1. surface reaction CH₂C(ads) + O(ads) → CHC(ads) + OH(ads) on Ru(101̄1): rev-vdW-DF2 C–H distance in the transition state, breaking bond 1.33 Å, d(H–O) at the transition state for the incipient bond 1.38 Å, TS imaginary mode frequency with a frozen slab (absolute value) 1353 cm^-1, net Bader charge of the adsorbate at the transition state -1.36 e, ΔZPE‡ (forward) -0.17 eV